unfunctionalized (10-10) face of ZnO in the wurtzite structure, surface Zn atom (bonded to 3 O, and to F of the adsorbate; 0.2 Å above the adsorbate-free surface's top heavy atom; one of 2 alike) beside reacted ClF3 (split into ClF2 (on O and Zn) and F (on Zn)), at a coverage of 0.75/nm² by HSE06 ΔSCF on r2SCAN+rVV10 geometries (remark: its lab check passed, but had no case like this; its calibration, in a metal, may not carry over; other products may be lower) → Zn 2p3/2 BE (vs. E_vac of the adsorbate-free surface, one-point calibration to experiment) 1027.06 eV